We ran DFT-r2SCAN on the (100) face of indium gallium telluride (InGaTe3) (space group C2) (slab thickness = 12.8 Å) and found that its IP is 4.84 eV.
When Zn2SnSe4 (space group P-42m) is calculated with DFT-HSE06, the formation energy from the elements is -0.64 eV/atom.
We ran DFT-PBEsol on strontium iridium bismuth oxide (Sr2IrBiO6) (space group P-1) (remark: not the ground state) and found that its Poisson's ratio from the Hill-averaged bulk and shear moduli is 0.401, its longitudinal sound velocity vl (polycrystalline) is 4.562 km/s, its aggregate shear-wave velocity VS is 1.852 km/s and its Debye temperature derived from elastic moduli is 258.5 K.
When a neutral vacancy on the chromium sublattice in Cu2Cr3AsS8 (space group R-3m) (28-atom supercell) is calculated with PBEsol+DMFT, the largest screened d-shell local moment in the paramagnetic phase is 2.869 μB and the maximum equal-time d-shell moment is 3.150 μB.
We ran DFT-PBEsol on a neutral C vacancy in Mo5Ge3C (space group P63/mcm) (36-atom cell) and found that its DOS within ~0.4 eV of EF is 0.804 states/eV per atom.
We ran BEEF-vdW on a neutral vacancy on the aluminum sublattice (site 1 of 3) in Mn-Fe-Al compound Mn4FeAl5 (space group P4/mmm) (40-atom supercell) (remark: doubtful) and found that its total magnetic moment per cell is 39.67 μB.
We ran OFR2 on a potassium-on-cesium substitution in Cs2SbOF5 (space group I4mm) (1 out of 8) (remark: doubtful: it includes the strain energy of another functional's geometry) and found that its ΔE_sub is 0.31 eV.
When a manganese-on-antimony substitution (6-fold site) in Sb4Te3 (space group R-3m) (1 out of 28) is calculated with DFT-PBEsol (remark: doubtful: the moment doesn't fit the electron count, so bands are partly filled on this k-mesh), the total magnetic moment per cell is 4.415 μB and the maximum local spin moment is 4.109 μB.